r2SCAN predicts that Ta2NbN3 [R32] has a formation energy of -1.34 eV atom⁻¹.

PBEsol gives In2GeSnO7 [Cm] a formation energy of -1.65 eV atom⁻¹.

MACE-MPA-0 (machine-learned potential) predicts that HfIr3Rh3As4 [Amm2] has a formation energy of -0.36 eV atom⁻¹.

PBEsol predicts that Nb2WMoSe8 [Pmm2] (remark: doubtful: it includes the strain energy of another functional's geometry) has a formation energy of -0.72 eV atom⁻¹.

r2SCAN+rVV10 gives Zr2TiTaSi4 [Pmm2] (remark: doubtful: it includes the strain energy of another functional's geometry) a formation energy of -0.51 eV atom⁻¹.

PBEsol gives vanadium diphosphide [C2/m] a formation energy of -0.73 eV atom⁻¹.

PBEsol gives Rb2Cu2Cl3Br3 [Cm] a formation energy of -1.07 eV atom⁻¹.

PBE predicts that NbTaC2 [P4/mmm] has a formation energy of -0.64 eV atom⁻¹.

PBE+D4 predicts that Hg3Sb2 [Pn-3m] (remark: doubtful: it includes the strain energy of another functional's geometry) has a formation energy of 0.29 eV atom⁻¹.

AM05 predicts that Ta3VC2 [P63/mmc] (remark: doubtful) has a formation energy of -0.37 eV atom⁻¹.

MACE-MPA-0 (machine-learned potential) gives B2CSe [P3m1] (remark: doubtful: it includes the strain energy of another functional's geometry) a formation energy of 0.22 eV atom⁻¹.

vdW-DF-C09 predicts that TiMoN2 [P-6m2] has a formation energy of -1.56 eV atom⁻¹.

PBE gives rutile vanadium dioxide a formation energy of -2.34 eV atom⁻¹. When it is measured, the formation enthalpy is -713 kJ/mol (tetragonal).

PBEsol predicts that O3-sodium cobalt oxide has a formation energy of -1.40 eV atom⁻¹.

PBEsol gives Ba3HfSn2S9 [Cmmm] a formation energy of -1.29 eV atom⁻¹.

PBE+U gives EuAu3Ge [P4/nmm] a formation energy of -0.52 eV atom⁻¹.

vdW-DF-cx gives Ba2Zr2V3O12 [R-3] (remark: doubtful: it includes the strain energy of another functional's geometry) a formation energy of -3.13 eV atom⁻¹.

SevenNet-l3i5+D3(BJ) (machine-learned potential) predicts that Li3AgF4 [R-3m] has a formation energy of -2.53 eV atom⁻¹.

PET-OMat-S (machine-learned potential) gives Ag3Cl2Br [Immm] a formation energy of -0.52 eV atom⁻¹.

r2SCAN+rVV10 predicts that Ge3C [Cm] (remark: doubtful: it includes the strain energy of another functional's geometry) has a formation energy of 0.53 eV atom⁻¹.

PBE predicts that In2HfTaSi2 [P-3m1] has a formation energy of 0.22 eV atom⁻¹.

MACE-MPA-0 (machine-learned potential) gives Ga2AlBP4 [Cm] a formation energy of -0.29 eV atom⁻¹.

BLYP predicts that 51R-SiC [R3m] (remark: doubtful: it includes the strain energy of another functional's geometry) has a formation energy of -0.28 eV atom⁻¹. In the lab, SiC (3C, F-43m) shows a formation enthalpy of -62.7 kJ/mol (298 K).

MS2 predicts that Zn10SSe8Te [Cm] (remark: doubtful: it includes the strain energy of another functional's geometry) has a formation energy of -0.64 eV atom⁻¹.

MACE-MPA-0 (machine-learned potential) gives Zn7SSe6 [Imm2] a formation energy of -0.73 eV atom⁻¹.

revPBE gives cubic perovskite ScLaO3 [Pm-3m] a formation energy of -3.30 eV atom⁻¹.

WC gives RhCoAl2 [P4/mmm] (remark: doubtful: it includes the strain energy of another functional's geometry) a formation energy of -0.80 eV atom⁻¹.

PBE predicts that InGaScAlO6 [R3] (remark: doubtful: it includes the strain energy of another functional's geometry) has a formation energy of -2.39 eV atom⁻¹.

SevenNet-l3i5 (machine-learned potential) gives Co3PtGeSi3 [R3] a formation energy of -0.48 eV atom⁻¹.

PET-OMat-S (machine-learned potential) gives MnTa2W2Cr [C2/m] a formation energy of -0.05 eV atom⁻¹.

PBE gives Nb2Cr2Ni2C [I-4m2] a formation energy of -0.09 eV atom⁻¹.

LDA predicts that ZrTiNi2Si4 [Pm] has a formation energy of -0.67 eV atom⁻¹.